DFT results

| formula | system | theory | ⁶⁹Ga quadrupolar coupling constant CQ [MHz] | Voronoi spin population of the atom [electrons] |
|---|---|---|---|---|
| Ga1 N1 | gallium-on-nitrogen antisite, charge -1, spin 1/2, about Cs symmetry, nucleus: Ga with 4 N at 1.91 to 1.95 Å, 4.94 Å from the atom with the most spin, mean of 2 alike | r2SCAN on HSE06 geometries | 6.01 | 0.006 |